Calculated properties

Q: What does r2SCAN meta-GGA give for the hexagonal Li2Pd (10-10) surface (P6/mmm) (outermost layer Li, subsurface Pd)?
A: The surface energy is 0.74 J/m2.

Q: What does r²SCAN+rVV10 with HSE06 band edges give for alpha-TiNI (Pmmn)?
A: The EC − EF at the n-type dopability limit is -0.85 eV.

Q: What does r2SCAN meta-GGA give for the (101) surface of Ca3MgSi2O8 (P21/c) (ending in Ca over Ca2O2, from the bulk band edges)?
A: The valence band maximum below the vacuum level is 5.23 eV.

Task: estimate the r2SCAN meta-GGA result for monoclinic SrAu2(SO4)4 (C2/c).
Answer: volume per atom 16.0 Å^3/atom

Q: What does r2SCAN meta-GGA give for the monoclinic Sr2Al (20-1) surface (C2/m) (outermost layer Sr, subsurface Sr)?
A: The surface energy is 0.44 J/m2.

Q: What does HSE06 hybrid DFT give for a Mo-on-Te antisite defect (Mo_Te) in 2H-MoTe2 (remark: further charges may be stable)?
A: The zero-phonon transition energy for hole capture by the q = -1 defect is 0.61 eV, the structural relaxation energy after a defect of charge -1 captures a hole is 0.17 eV, the avg. phonon energy (h⁺ capture at q = -1) is 17 meV, the lower limit of the Huang-Rhys parameter for hole capture at q = -1 is 10.0, the classical activation barrier to radiationless hole capture at a centre of charge -1 is 0.29 eV and the luminescence peak if a centre of charge -1 captures a hole radiatively is 0.44 eV.

Task: estimate the r²SCAN+U result for a (101)-oriented surface of orthorhombic SrMnO(BO3) (Pnma) (outermost layer O (out of SrO3), subsurface B, SrO2 (out of SrO3) and Sr, from the bulk band edges).
Answer: E_vac − E_CBM 2.47 eV

Task: estimate the r²SCAN+U result for Fe3O4 (Imma).
Answer: nearest-neighbour Fe–O distance 1.88 Å

Q: What does r2SCAN meta-GGA give for the orthorhombic WMo2 (111) surface (Fmmm) (outermost layer half a plane of W, subsurface Mo)?
A: The electron work function is 4.35 eV.

Q: What does r2SCAN meta-GGA give for the (110) surface of PtCu4 (I4/m) (ending in Cu over Cu and Pt)?
A: The outward displacement of the outermost Cu atoms relative to the slab centre is -0.16 Å.

Task: estimate the r²SCAN with HSE06 band edges result for interstitial O in RbZr2(PO4)3 (R-3c) (in the growth that favours it most).
Answer: ΔEf(q = +1) with the Fermi energy at the VBM 1.89 eV, ΔEf(q = 0) with the Fermi energy at the VBM 3.08 eV, ΔEf(q = -1) with the Fermi energy at the VBM 5.89 eV and ΔEf(q = -2) with the Fermi energy at the VBM 9.59 eV

Q: What does r²SCAN with HSE06 band edges give for substitutional F on the S site (F_S) in monoclinic Cu2In2Se3S (C2)?
A: The (+/0) defect level above the top of the valence band is 0.87 eV and the (+/0) defect level below the bottom of the conduction band is 0.01 eV.

Task: estimate the r2SCAN meta-GGA result for the hexagonal ScCrC2 (10-10) surface (P63/mmc) (outermost layer Cr (out of CrC2), subsurface 2 C (out of CrC2) and 2 Sc).
Answer: surface energy 1.93 J/m2

Q: What does r2SCAN meta-GGA give for a random alloy of W0.25Mo0.75B (I41/amd)?
A: The E_mix is -4.8 meV atom⁻¹, the regular-solution interaction parameter is -0.051 eV per shared site, the theoretical density is 10.38 g/cc and the excess volume relative to Vegard's law is 0.0 %.

Q: What does r²SCAN with HSE06 band edges give for substitutional B on the Hf site (B_Hf) in o-HfO2 (Pca21)?
A: The (3+/2+) defect level above the top of the valence band is 0.57 eV, the (3+/2+) defect level below the bottom of the conduction band is 5.51 eV, the (2+/+) defect level above the top of the valence band is 0.67 eV, the (2+/+) defect level below the bottom of the conduction band is 5.41 eV, the (0/-) defect level above the top of the valence band is 1.18 eV and the (0/-) defect level below the bottom of the conduction band is 4.90 eV.

Task: estimate the r2SCAN meta-GGA result for the rhombohedral AgZnAl2 (0001) surface (R-3m) (outermost layer Al, subsurface Zn and, on the other side, outermost layer Ag, subsurface Al).
Answer: surface energy averaged over both terminations 1.10 J/m2 and half the trace of the mean surface stress tensor (tensile positive) 3.4 N/m

Task: estimate the DD-RSH-CAM result for a vacancy on the Ag sublattice (V_Ag) in tetragonal AgCuCdGeSe4 (I-4).
Answer: (0/-) defect level above the top of the valence band 0.05 eV and (0/-) defect level below the bottom of the conduction band 1.07 eV

Task: estimate the r2SCAN meta-GGA result for the tetragonal SrMnNiP2 (101) surface (I-4m2) (outermost layer half a plane of Sr, subsurface Ni).
Answer: electron work function 2.66 eV

Task: estimate the HSE06 hybrid DFT result for Hf migration by the interstitial mechanism in GaN (P63mc) (wurtzite, charge +2) (remark: In r2SCAN a form with the displaced host atom further from the guest, or the host further rearranged, lies up to 0.1 eV below the lowest compact form).
Answer: 2D migration barrier in the (0 0 1) plane 1.96 eV

Task: estimate the r²SCAN+rVV10 result for the monoclinic SbF5 (510) surface (C2/c) (outermost layer F (out of 5 F), subsurface 2 F (out of 5 F), 3 F (out of 5 F), 2 Sb, 4 F (out of 5 F) and 5 F).
Answer: surface energy 0.16 J/m2

Task: estimate the r²SCAN with HSE06 band edges result for a vacancy on the O sublattice (V_O) in tetragonal SrLaGaO4 (I4mm) (4b (0 0.5 0.15), allowed μi giving the lowest defect E_form) (remark: further charges may be stable).
Answer: ΔEf(q = +2) with the Fermi energy at the VBM -4.96 eV, ΔEf(q = +1) with the Fermi energy at the VBM -1.80 eV and ΔEf(q = 0) with the Fermi energy at the VBM 1.52 eV

Task: estimate the HSE06 hybrid DFT result for the F–Ga complex (F_O–Ga_Hf) in monoclinic HfZrO4 (Pc) (compositionally ordered alloy).
Answer: (+/0) defect level above the top of the valence band 0.64 eV and (+/0) defect level below the bottom of the conduction band 4.94 eV

Q: What does r2SCAN meta-GGA give for the (11-20) surface of LaMgPd (P-62m) (ending in half a plane of Mg over 2 La)?
A: The electron work function is 2.63 eV.

Q: What does r²SCAN with HSE06 band edges give for substitutional F on the O site (F_O) in orthorhombic Zn2BeO3 (Imm2) (2b (0 0.5 0.3), allowed μi giving the lowest defect E_form)?
A: The ΔEf(q = +1) with the Fermi energy at the VBM is -2.34 eV and the ΔEf(q = 0) with the Fermi energy at the VBM is 1.17 eV.